Within r2SCAN, the (101) surface of Ca2ZnSbN (P4/mmm) (ending in half a plane of CaZn over CaSbN) is found to have a tensile surface stress averaged over directions of 0.8 N/m.
The (130) surface of Ti3AlO (Cmcm) (ending in Al over 3 Ti) was studied in r2SCAN, where its tensile surface stress averaged over directions equals 2.2 N/m.
Within r2SCAN, the (001) surface of NdFe2Si2 (I4/mmm) (ending in half a plane of Nd over Si) is found to have a tensile surface stress averaged over directions of 1.9 N/m.
a (010)-oriented Sc5Ge4 surface (Pnma, #62) (Ge-terminated, with Sc beneath) was studied in r2SCAN, where its tensile surface stress averaged over directions equals 1.1 N/m.
Within r2SCAN, a (100)-oriented NaTl-type LiZn surface (LiZn-terminated, with LiZn beneath) is found to have a tensile surface stress averaged over directions of 0.8 N/m.
The (110) surface of half-Heusler ScPdSb (F-43m) (ending in ScPdSb over ScPdSb) was studied in r2SCAN, where its tensile surface stress averaged over directions equals 1.1 N/m.
Within r2SCAN, a (10-11)-oriented CaLa5In3 surface (P-62m, #189) (terminated by a half layer of LaIn, with La beneath) is found to have a tensile surface stress averaged over directions of 0.7 N/m.
a (10-11)-oriented DyAl3 surface (R-3m, #166) (terminated by a half layer of DyAl, with Dy beneath) was studied in r2SCAN, where its tensile surface stress averaged over directions equals 1.4 N/m.
a (100)-oriented MgNb2S4 surface (Pnnm, #58) (terminated by a half layer of MgNb2, with 2 S, 2 S, MgNb2 and 2 S beneath) was studied in r2SCAN, where its tensile surface stress averaged over directions equals 0.1 N/m.
The (100) surface of CsLa2CuSe4 (Cmcm) (ending in CsLa2CuSe4 over CsLa2CuSe4) was studied in r²SCAN+rVV10, where its tensile surface stress averaged over directions equals 0.2 N/m.
a (10-14)-oriented GeSbTe3 surface (R-3, #148) (Te-terminated, with Ge beneath) was studied in r²SCAN+rVV10, where its tensile surface stress averaged over directions equals 0.5 N/m.
Within r2SCAN, the (110) surface of HoHg (Pm-3m) (ending in HoHg over HoHg) is found to have a tensile surface stress averaged over directions of 1.4 N/m.
Within r²SCAN+rVV10, the (100) surface of CsEuBr3 (Pnma) (ending in 2 Br over Cs) is found to have a tensile surface stress averaged over directions of 0.1 N/m.
Within r2SCAN, the (10-10) surface of CaZnSi (P63/mmc) (ending in half a plane of Ca over ZnSi) is found to have a tensile surface stress averaged over directions of -0.5 N/m.
Within r2SCAN, a (100)-oriented C15 ScCo2 surface (terminated by a half layer of Co, with Sc beneath) is found to have a tensile surface stress averaged over directions of 2.7 N/m.
a (10-12)-oriented MgAu2Ga surface (P6_3/mmc, #194) (terminated by a half layer of Au, with MgAu beneath) was studied in r2SCAN, where its tensile surface stress averaged over directions equals 0.2 N/m.
Within r²SCAN+U, a (10-11)-oriented TiTa3O6 surface (R-3, #148) (O-terminated, with O and Ta beneath) is found to have a tensile surface stress averaged over directions of -0.1 N/m.
Within r2SCAN, the (0001) surface of LaSeF (P63/mmc) (ending in half a plane of LaF over Se) is found to have a tensile surface stress averaged over directions of 0.6 N/m.
The (001) surface of NaCdSb (Pnma) (ending in Na over Sb) was studied in r²SCAN+rVV10, where its tensile surface stress averaged over directions equals 0.2 N/m.
The (001) surface of YAg2CuF8 (P-1) (ending in half a plane of Cu over F) was studied in r2SCAN, where its tensile surface stress averaged over directions equals 0.4 N/m.
Within r2SCAN, a (001)-oriented Mg4InSn5 surface (P4/mmm, #123) (terminated by a half layer of In, with Sn beneath) is found to have a tensile surface stress averaged over directions of 1.2 N/m.
Within r²SCAN+rVV10, the (110) surface of AgVP2S6 (P2/c) (ending in half a plane of S over S, Ag, P, half a plane of S and S) is found to have a tensile surface stress averaged over directions of 0.1 N/m.
a (100)-oriented DyPd2Sn surface (Fm-3m, #225) (terminated by a half layer of Pd, with DySn beneath) was studied in r2SCAN, where its tensile surface stress averaged over directions equals 1.5 N/m.
The (110) surface of La5Si4 (P41212) (ending in half a plane of La over 2 Si) was studied in r2SCAN, where its tensile surface stress averaged over directions equals 1.4 N/m.